r2SCAN+rVV10 run on GaN(0001) with 75% OH and 25% H₂O on the top-layer Ga sites, surface O atom (bonded to 2 H and Ga; donating 2 H bonds to O; 0.1 Å below the adsorbate-free surface's top heavy atom) beside the adsorbed product of the step O-H* + Si2Cl6 → O-Si(SiCl3)Cl2* + HCl (SiCl3 = trichlorosilyl), coverage = 0.95/nm2 (remark: the slab has an unscreened polarization field; the surface is metastable, as it has a lower form; the product may have lower forms) finished: interatomic distance between bonded O and H atoms = 1.01 angstrom, interatomic distance between bonded O and Ga atoms = 1.93 angstrom, shortest donated H···O hydrogen-bond length = 1.68 angstrom
ωB97M-V//r2SCAN+rVV10 run on amorphous SiO₂ with 1.4 free OH per nm², reaction Si(CF3COO)3* + CF3COOH(g) → Si(CF3COO)4* + H* (on O) at a top Si atom (originally bonded to 4 O), periodic surface cell, 1.45 nm² in area (remark: not checked against measurements; a state is an ion pair, not a neutral adsorbed molecule; a state may be metastable; another Si also takes a fifth neighbour, which the equation doesn't show; crowded by its periodic images; one patch of a glass that a learned potential made; the site is in a strained three-membered ring; the surface is metastable, as it has a lower form) finished: reaction energy of the ligand's uptake = -0.85 eV
DFT (LDA) run on Pca2₁ Hf₀.₅Zr₀.₅O₂ with 6.25% Ba on cation sites, compensated by vacancies on 3.12% of O sites, (111) film, 0% biaxial strain, Hf₁₅Zr₁₅Ba₂O₆₂ SQS cell, single domain, axis 1 = long axis, axis 3 ∥ P (fluorite reference) (remark: not checked against measurements) finished: stiffness matrix element C11 = 372 GPa, stiffness matrix element C22 = 328 GPa, stiffness matrix element C33 = 332 GPa, stiffness matrix element C23 = 109 GPa, stiffness matrix element C13 = 118 GPa, stiffness matrix element C12 = 144 GPa
HSE06 ΔSCF on r2SCAN+rVV10 geometries run on clean (10-10) surface of AlN, Si atom (in C2H8NSi; bonded to 2 H and N, and to N of the surface) of reacted SiH3(NMe2) (split into C2H8NSi (on Al and N) and H (on Al)), coverage = 1.08/nm2 (remark: not checked against measurements; other products may be lower) finished: core-level Si 2p3/2 binding-energy shift (relative to Si bonded to 3 H and N in gaseous SiH3(NMe2)) = -0.33 eV